Simulation summary

PBE gives the AlInPAs(112̄0) surface in R3m (8.2 Å thick film) an electron affinity of 3.95 eV.
PBE+D3(BJ) predicts that a sheet of BiSbSeTe2 in C2/m (2 layers) has an electron affinity of 4.47 eV.
LDA predicts that a sheet of Hf2ZrS3Se3 in Cm (2 layers) has an electron affinity of 5.48 eV.
PBE gives a (100) film of MgZnF4 (about 13 Å thick ({110} on the underlying tetragonal axes), with Br for the outermost F) an electron affinity of 5.36 eV.
PBE predicts that the vacancy-ordered double perovskite PtCs₂Br₆(110) surface in Fm3̄m (3.9 Å thick film) has an electron affinity of 4.39 eV.
LDA gives the TlBaSiH(112̄0) surface in P3m1 (9.0 Å thick film) an electron affinity of 3.55 eV.
PBE0@PBE gives the Al₄GeO₈(001) surface in C2/m (7.6 Å thick film) an electron affinity of 3.94 eV.
LDA gives the ZnHg₂S₂Se(112̄0) surface in P3m1 (8.3 Å thick film) an electron affinity of 4.99 eV.